Computed values

| Compound | Symmetry | Method | Result |
|---|---|---|---|
| Pd6AuBi | Fm-3m | r²SCAN | electrons per atom (filled shells, Bi 6p) 2.9; band centre from the Fermi level (filled shells, Bi 6p) -4.73 eV |
| La8GaGe5 | I-4 | r²SCAN | electrons per atom (filled shells, La 5d) 2.0; band centre from the Fermi level (filled shells, La 5d) -1.62 eV; electrons per atom (filled shells, La 4f) 0.1; band centre from the Fermi level (filled shells, La 4f) -0.91 eV; electrons per atom (filled shells, Ga 4s) 1.3; band centre from the Fermi level (filled shells, Ga 4s) -5.48 eV |
| NaIrIO6 | P312 | r²SCAN | electrons per atom (filled shells, Ir 5d) 6.6; band centre from the valence band top (filled shells, Ir 5d) -3.54 eV; electrons per atom (filled shells, I 5p) 1.6; band centre from the valence band top (filled shells, I 5p) -7.61 eV; electrons per atom (filled shells, O 2p) 4.8; band centre from the valence band top (filled shells, O 2p) -4.08 eV |
| SmNi4Si | Cmmm | r²SCAN | electrons per atom (filled shells, Sm 5d) 2.4; band centre from the Fermi level (filled shells, Sm 5d) -2.94 eV; electrons per atom (filled shells, Ni 3d) 8.9; band centre from the Fermi level (filled shells, Ni 3d) -2.02 eV; electrons per atom (filled shells, Si 3p) 3.1; band centre from the Fermi level (filled shells, Si 3p) -4.29 eV |
| Ni5CuAl2 | I4/mmm | r²SCAN | electrons per atom (filled shells, Ni 3d) 8.9; band centre from the Fermi level (filled shells, Ni 3d) -1.86 eV; electrons per atom (filled shells, Cu 3d) 9.7; band centre from the Fermi level (filled shells, Cu 3d) -3.32 eV; electrons per atom (filled shells, Al 3p) 2.4; band centre from the Fermi level (filled shells, Al 3p) -4.32 eV |
| SrCaCuO2Cl2 | I4mm | r²SCAN+U | electrons per atom (filled shells, Cu 3d) 9.2; band centre from the valence band top (filled shells, Cu 3d) -3.62 eV; electrons per atom (filled shells, O 2p) 5.3; band centre from the valence band top (filled shells, O 2p) -2.46 eV; electrons per atom (filled shells, Cl 3p) 5.7; band centre from the valence band top (filled shells, Cl 3p) -3.20 eV |
| TiTcCoSn | F-43m | r²SCAN | electrons per atom (filled shells, Sn 5s) 1.3; band centre from the valence band top (filled shells, Sn 5s) -9.09 eV; electrons per atom (filled shells, Sn 5p) 2.9; band centre from the valence band top (filled shells, Sn 5p) -4.37 eV |
| Y2Co3Si5 | Ibam | r²SCAN | electrons per atom (filled shells, Y 4d) 2.4; band centre from the Fermi level (filled shells, Y 4d) -3.05 eV; electrons per atom (filled shells, Co 3d) 8.0; band centre from the Fermi level (filled shells, Co 3d) -1.88 eV; electrons per atom (filled shells, Si 3p) 2.9; band centre from the Fermi level (filled shells, Si 3p) -3.89 eV |
| Y3Pd5 | Cmcm | r²SCAN | electrons per atom (filled shells, Y 4d) 1.9; band centre from the Fermi level (filled shells, Y 4d) -2.73 eV; electrons per atom (filled shells, Pd 4d) 9.3; band centre from the Fermi level (filled shells, Pd 4d) -3.29 eV |
| BaCu2In3 | P6/mmm | r²SCAN | electrons per atom (filled shells, Ba 5p) 6.0; band centre from the Fermi level (filled shells, Ba 5p) -13.58 eV; electrons per atom (filled shells, Cu 3d) 9.8; band centre from the Fermi level (filled shells, Cu 3d) -2.97 eV; electrons per atom (filled shells, In 5s) 1.2; band centre from the Fermi level (filled shells, In 5s) -5.62 eV |
| CaRh4Ge6 | I-42m | r²SCAN | electrons per atom (filled shells, Rh 4d) 8.4; band centre from the Fermi level (filled shells, Rh 4d) -3.45 eV; electrons per atom (filled shells, Ge 4s) 1.5; band centre from the Fermi level (filled shells, Ge 4s) -9.06 eV; electrons per atom (filled shells, Ge 4p) 2.6; band centre from the Fermi level (filled shells, Ge 4p) -3.69 eV |
| Pb4Y3BiO14 | R-3m | r²SCAN | electrons per atom (filled shells, Pb 6s) 0.9; band centre from the valence band top (filled shells, Pb 6s) -7.06 eV; electrons per atom (filled shells, Pb 6p) 0.9; band centre from the valence band top (filled shells, Pb 6p) -3.53 eV; electrons per atom (filled shells, Y 4d) 1.1; band centre from the valence band top (filled shells, Y 4d) -2.51 eV |
| La2Ni4AlP3 | P-4m2 | r²SCAN | electrons per atom (filled shells, La 5d) 2.4; band centre from the Fermi level (filled shells, La 5d) -3.12 eV; electrons per atom (filled shells, La 4f) 0.2; band centre from the Fermi level (filled shells, La 4f) -2.11 eV; electrons per atom (filled shells, Ni 3d) 8.9; band centre from the Fermi level (filled shells, Ni 3d) -2.15 eV |
| Na3Sr3AlAs4 | P6_3mc | r²SCAN+rVV10 | electrons per atom (filled shells, Al 3p) 2.0; electrons per atom (filled shells, As 4s) 1.7; band centre from the valence band top (filled shells, As 4s) -9.68 eV; electrons per atom (filled shells, As 4p) 4.7; band centre from the valence band top (filled shells, As 4p) -1.40 eV |
| BaAgFeF7 | Cc | r²SCAN+U | electrons per atom (filled shells, Ag 4d) 9.3; band centre from the valence band top (filled shells, Ag 4d) -2.12 eV; electrons per atom (filled shells, Ba 5p) 6.0; band centre from the valence band top (filled shells, Ba 5p) -9.87 eV; electrons per atom (filled shells, Fe 3d) 5.5; band centre from the valence band top (filled shells, Fe 3d) -5.97 eV |
| Mg2Rh5InSi2 | P4/mbm | r²SCAN | electrons per atom (filled shells, Si 3p) 2.8; band centre from the Fermi level (filled shells, Si 3p) -4.63 eV |
| DyMn6Ge6 | P6/mmm | r²SCAN | electrons per atom (filled shells, Ge 4p) 2.9; band centre from the Fermi level (filled shells, Ge 4p) -3.52 eV |
| ZrNiP2 | P4/nmm | r²SCAN | electrons per atom (filled shells, Zr 4d) 3.2; band centre from the Fermi level (filled shells, Zr 4d) -3.39 eV; electrons per atom (filled shells, Ni 3d) 8.9; band centre from the Fermi level (filled shells, Ni 3d) -2.36 eV; electrons per atom (filled shells, P 3p) 3.6; band centre from the Fermi level (filled shells, P 3p) -4.70 eV |
| Y5AgZn4 | P4/mmm | r²SCAN | electrons per atom (filled shells, Y 4d) 2.4; band centre from the Fermi level (filled shells, Y 4d) -1.76 eV; electrons per atom (filled shells, Ag 4d) 9.7; band centre from the Fermi level (filled shells, Ag 4d) -5.28 eV; electrons per atom (filled shells, Zn 3d) 9.9; band centre from the Fermi level (filled shells, Zn 3d) -7.19 eV |
| EuPtSn | Pnma | r²SCAN | electrons per atom (filled shells, Eu 5d) 1.7; band centre from the Fermi level (filled shells, Eu 5d) -3.04 eV; electrons per atom (filled shells, Eu 4f) 6.8; band centre from the Fermi level (filled shells, Eu 4f) -0.35 eV; electrons per atom (filled shells, Pt 5d) 9.0; band centre from the Fermi level (filled shells, Pt 5d) -3.31 eV |
| CaScHf2N4 | Imma | r²SCAN | electrons per atom (filled shells, Sc 3d) 1.5; band centre from the Fermi level (filled shells, Sc 3d) -3.74 eV; electrons per atom (filled shells, Hf 5d) 2.1; band centre from the Fermi level (filled shells, Hf 5d) -4.67 eV; electrons per atom (filled shells, N 2p) 4.3; band centre from the Fermi level (filled shells, N 2p) -4.37 eV |
| V6SnAs | Pm-3 | r²SCAN | electrons per atom (filled shells, As 4s) 1.5; band centre from the Fermi level (filled shells, As 4s) -12.32 eV; electrons per atom (filled shells, As 4p) 3.8; band centre from the Fermi level (filled shells, As 4p) -4.63 eV |
| C8H30N4O12P4 | P-1 | r²SCAN+rVV10 | electrons per atom (filled shells, O 2p) 5.0; band centre from the valence band top (filled shells, O 2p) -2.59 eV; electrons per atom (filled shells, N 2p) 4.0; band centre from the valence band top (filled shells, N 2p) -6.74 eV |
| Bi2SnO5 | Pnma | r²SCAN | electrons per atom (filled shells, Bi 6s) 1.8; band centre from the valence band top (filled shells, Bi 6s) -8.58 eV; electrons per atom (filled shells, Bi 6p) 1.3; band centre from the valence band top (filled shells, Bi 6p) -3.80 eV; electrons per atom (filled shells, Sn 5s) 0.6; band centre from the valence band top (filled shells, Sn 5s) -7.05 eV |